crystal & method & energy gain upon self-trapping [eV] & migration barrier [eV] & optical trap depth [eV] \\
\hline
hole carrier in MgO with applied lattice strains of 0% and −1% & PBEsol+U & 0.232 & 0.353 & 1.83 \\